Within optB86b-vdW on r2SCAN geometries, vacancy-mediated migration of Y in hexagonal TaSi2 (P6_222) (substitutional on the Ta site, paired with a Ta vacancy, chemical potentials limited by the elemental phases or spontaneous vacancy formation, competing compounds neglected) (remark: the same calculation in r2SCAN missed its lab check; an upper bound; diffusion in real samples may be far faster) is found to have an activation energy of diffusion with equilibrium vacancies (Ta-rich) of 8.45 eV and an activation energy of diffusion with equilibrium vacancies (Si-rich) of 7.09 eV.
Within r2SCAN+rVV10, the etch step (*N)2SiF2 + H(g) → (*N)SiF2• + *NH (H• breaking the Si-N back bond, from the N side; once the site has reacted with 1 HF; the site also has a dative bond to *NH2) on β-Si3N4(0001) with 6.0 F and 6.0 NH per nm² (1.50 nm² cell) (remark: one edge is a state of the slab's back) is found to have a highest occupied level of the slab (before the step, relative to vacuum) of -6.47 eV and a lowest unoccupied level of the slab (before the step, relative to vacuum) of -1.85 eV.